tetragonal PtRuMn6N2 (P4/mmm), -1.5% biaxial strain in the (001) plane
functional: DFT (PBEsol)
remark: doubtful
theoretical E_gap: 0.0 eV

rhombohedral Ga5P3As2 (R3m)
functional: GFN1-xTB (tight binding)
modulus of rigidity (Hill average): 35.17 GPa
modulus of elasticity (Hill average): 89.14 GPa
elastic stiffness coefficient c11: 116.3 GPa
elastic stiffness coefficient c12: 41.08 GPa
elastic stiffness coefficient c13: 33.73 GPa
elastic stiffness coefficient c33: 124.8 GPa

rhombohedral V4TaN5 (R-3m), at 8 GPa
functional: DFT (PBEsol)
density of electronic states g(E) within roughly 0.2 eV on either side of the Fermi level: 0.716 states/eV per atom

trigonal W4SeTe7 (P3m1), -3% uniaxial strain along [1-100]
functional: rev-vdW-DF2
mean lateral strain ε_lat: 0.591 %

VCo6Ge3Si3 (P6mm)
functional: PET-OMat-S (machine-learned potential)
modulus of rigidity (Hill average): 105.7 GPa
modulus of elasticity (Hill average): 265.6 GPa
elastic stiffness coefficient c11: 300.8 GPa
elastic stiffness coefficient c12: 99.65 GPa
elastic stiffness coefficient c13: 106.5 GPa
elastic stiffness coefficient c33: 427.1 GPa

orthorhombic GeSc2Se2Te2 (Pmm2), +0.75% biaxial strain in the (010) plane
functional: DFT (PBE)
strain-induced change in total energy: 0.823 meV/atom
mean in-plane stress (negative in compression): 0.835 GPa

tetragonal Gd2O2Te (I4/mmm)
functional: PBE0
maximum spin magnetic moment on a single atom: 6.851 Bohr magnetons

Sr2YTaF12 (C222)
functional: DFT (PBEsol)
cell volume per atom: 14 Å3/atom

LuYAl2O6 (Imm2), on the lattice of LaYAl2O6
functional: PBE+U
theoretical minimum direct energy gap: 4.292 eV

Sn2GeSi (P3m1)
functional: DFT (PBEsol)
remark: without LO-TO splitting
highest optical phonon frequency at Γ: 336 1/cm

cubic Ga2AgAu (Fm-3m), on the lattice of AuScGa2
functional: MS2
density of electronic states g(E) within roughly 0.2 eV on either side of the Fermi level: 0.369 states/eV per atom
average Fermi velocity: 11.55 10⁵ m/s

Ni (Fm-3m)
functional: r2SCAN meta-GGA
total magnetic moment per atom: 0.8 μB per atom
expt.: saturation moment per atom = 0.6 μB (bulk)

trigonal PbSi7C8 (P3m1)
functional: PET-OMat-S (machine-learned potential)
compression modulus: 182 GPa

B3 ZnO
functional: vdW-DF-C09
compression modulus: 154 GPa
expt.: ZnO (wurtzite, P63mc): bulk modulus = 142.6 GPa

hexagonal AgCo (P-6m2)
functional: EAM (force field)
cell volume per atom: 14 Å3/atom

trigonal AlB2P3 (P3m1)
functional: rVV10
density of electronic states g(E) within roughly 0.4 eV on either side of the Fermi level: 0.172 states/eV per atom

rhombohedral HgPbTe2 (R-3m), at 1 GPa
functional: r2SCAN meta-GGA
cell volume per atom: 31 Å3/atom

tetragonal BiLiO2 (P4mm), +4.5% biaxial strain in the (100) plane, other dimensions held
functional: PBE0@PBE
remark: doubtful: the step to a band edge, which was taken from another method's bands, may not hold here
theoretical minimum direct energy gap: 3.160 eV

monoclinic Al3CuAg (P2/m), -0.5% uniaxial strain along [100]
functional: DFT (PBEsol)
a-axis lattice constant: 5.266 Å
b-axis lattice constant: 4.147 Å
lattice constant c: 7.420 Å
ρ: 5.183 g/cc
mean nearest-neighbour distance: 2.548 Å
minimum distance from Al to its nearest neighbors: 2.534 Å

cubic CdSe (F-43m)
functional: SCAN
theoretical E_gap: 0.9 eV
expt.: band gap = 1.7 eV (sphalerite, 300 K, direct)

KCoVF6 (C2/c)
functional: PBE+U
enthalpy of formation: -2.9 eV/atom

rhombohedral Ag5As (R32), +1.6% biaxial strain in the (0001) plane
functional: PBE+D3
total density of states (TDOS) at EF: 0.191 states/eV per atom

hexagonal AlNa2BC2 (P-6m2), at 4 GPa
functional: PET-MAD-S 1.6 (machine-learned potential)
cell volume per atom: 12 Å3/atom

GaTe, free-standing 2D crystal
functional: PBE+D3(BJ)
hole effective mass mh* harmonically averaged over directions: 2.045 m0